Simulation summary

| compound | symmetry | case | functional | remark | b-axis lattice thermal conductivity at 300 K (BTE, r2SCAN) with the atomic mass of one element changed [W m-1 K-1] | phonon thermal conductivity in the c direction at 300 K from the BTE with r2SCAN force constants and one element assigned a different mass [W m-1 K-1] | average lattice thermal conductivity at 300 K for a grain size of 20 nm (BTE, r2SCAN, atomic mass of one element modified) [W m-1 K-1] |
|---|---|---|---|---|---|---|---|
| orthorhombic Y3Gd5O12 | I212121, no. 24 | temperature: 300, grain: 20, mass of: Gd, mass: 88.9 | Boltzmann equation in r²SCAN, with Gd's mass set to 88.9 | without scattering by spins | 11.56 | 11.43 | 3.49 |